r2SCAN run on κ-Co3AlC [Pm-3m] finished: calculated band gap = 0.0 eV
G₀W₀@r2SCAN run on wolframite-type ScNbO4 [P2/c] finished: calculated excess of the least direct gap over the band gap by G0W0, before the exciton = 0.04 eV
the bands' velocities (r2SCAN, with PBEsol's spin-orbit correction) run on Ta2Mo2C3 [C2/m] finished: plasma energy in r2SCAN, with any correction for spin-orbit coupling = 3.93 eV
G₀W₀@r2SCAN run on A15 Nb3In finished: lifetime of electrons at 2 eV by G0W0 = 5.9 fs, inelastic mean free path of electrons at 2 eV by G0W0 = 3.3 nm, inelastic mean free path of electrons at 5 eV by G0W0 = 0.6 nm, lifetime of holes at 2 eV by G0W0 = 3.6 fs, inelastic mean free path of holes at 2 eV by G0W0 = 0.86 nm
r2SCAN run on trigonal Ti6CO2 [P-31m] finished: energy of formation = -1.5 eV/atom
r2SCAN run on ThNi5 [P6/mmm] finished: net moment = 0.2 μB/atom
HSE06 run on triclinic Cu2ZnGeTeS3 [P1] finished: net moment = 0.0 μB/atom
r2SCAN run on monoclinic Fe(SCN)2 (iron(II) thiocyanate) [C2/m], (112) surface plane finished: surface energy = 0.1 J/m2
Boltzmann equation in r2SCAN run on cubic Gd3GaO [Pm-3m] finished: share of the lattice thermal conductivity that is tunnelling between modes at 300 K by the Boltzmann equation in r2SCAN = 2.17 %, mean width of the phonons, as a share of their frequency, in r2SCAN at 300 K = 1.7 %
r2SCAN run on orthorhombic Li3Au13 [Amm2], (100) surface plane finished: surface energy = 0.9 J/m2
r2SCAN run on chalcopyrite lithium aluminum telluride finished: lattice thermal conductivity in its best direction at 300 K by the Boltzmann equation in r2SCAN = 8.60 W/(m K)
r2SCAN+rVV10, from the Fermi surface run on orthorhombic MgPd2 [Pnma] finished: mean plasma frequency = 4.67 eV